Simulation summary

compound & space group & theory & excess of the least direct gap over the band gap by DD-r2SCANH [eV] \\
\hline
ordered In$_{0.8}$Ga$_{0.2}$N & P2$_1$, monoclinic & DD-r2SCANH with spin-orbit coupling & 0.00 \\
BeB12N2 & C2/c & DD-r2SCANH & 0.00 \\